DFT results

GeS in P21/m | r2SCAN+rVV10 | ⟨dNN⟩ (Ge site, 5-fold coordination) 2.765 Å